compound	space group	functional	result
CrNi2Pt3	Cmmm	r²SCAN	nearest neighbours (Ni–Pt) 2.62 Å; nearest neighbours (Cr–Pt) 2.66 Å
Na2CuAlP2	Ibam, no. 72	r²SCAN	nearest neighbours (Al–P) 2.40 Å; nearest neighbours (Cu–P) 2.48 Å; nearest neighbours (Na–P) 2.88 Å